Computed values

r2SCAN with semicore states predicts that an O atom (bonded to 3 Ga at 1.85 to 2.02 Å) in a-InGaO (In:Ga = 1:5) (undefected host, quenched structure no. 7) (remark: such values missed their lab check; a learned potential made the glass) has a ¹⁷O quadrupole coupling constant (C_Q) of 5.37 MHz.
HSE06 on r2SCAN geometries predicts that an O atom (bonded to 3 In and 1 Ga; 3.10 Å from the defect) at interstitial H (charge -1; as a hydroxyl; nearest metals Ga at 2.3 Å, In at 2.7 Å, In at 2.8 Å, In at 2.9 Å and In at 3.1 Å) in a-InGaO (In:Ga = 3:1) (remark: such values missed their lab check; a learned potential made the glass; metals trap two of the electrons, and in HSE06 such forms are almost never as stable as charge +1; includes a lasting rearrangement of the glass; the sign means little, as η is near 1) has a ¹⁷O quadrupole coupling constant (C_Q) of 2.73 MHz.
LAK on r2SCAN geometries gives an O atom (bonded to 2 In and 1 Zn; 3.84 Å from the defect) at interstitial H (charge +1; as a hydroxyl; nearest metals In at 2.6 Å, In at 2.7 Å, In at 3.0 Å, In at 3.1 Å and In at 3.1 Å) in amorphous In-Zn oxide (In:Zn = 2:1) (remark: such values missed their lab check; a learned potential made the glass; includes a lasting rearrangement of the glass) a ¹⁷O quadrupole coupling constant (C_Q) of -2.29 MHz.
LAK on r2SCAN geometries gives an O atom (bonded to 2 Ga and 1 Zn; to 3 Ga and 1 Zn without the defect; 3.01 Å from the defect) at interstitial H (charge +1; as a hydroxyl; nearest metals Zn at 2.4 Å, Zn at 2.5 Å, Ga at 2.6 Å, Zn at 2.7 Å and Ga at 3.0 Å) in a-GaZnO (Ga:Zn = 2:1) (remark: such values missed their lab check; a learned potential made the glass; includes a lasting rearrangement of the glass) a ¹⁷O quadrupole coupling constant (C_Q) of -3.77 MHz.